DFT results

According to r²SCAN+D3(BJ), Te$_2$Zr (space group R-3m) has a volume of 31 Å³ per atom.

At the N12 level, IrNiTa$_{10}$ (space group P-1) shows a formation energy of -0.1 eV per atom.